Simulation summary

| Crystal | Space group | System | Theory | Net spin on the atom (in its Voronoi cell) [electrons] |
|---|---|---|---|---|
| ordered Hf0.5Zr0.5O2 | Pc, no. 7 | substitutional Al on the Zr site paired with substitutional C on the O site, polar orthorhombic phase, Hf and Zr in alternate (001) planes, charge 0, spin 1/2, on the O site with 1 Hf and 2 Zr at a mean 2.11 Å, about C1 symmetry, nucleus: Hf with 7 O at 2.09 to 2.24 Å, 3.11 Å from the atom with the most spin | r2SCAN on HSE06 geometries | 0.009 |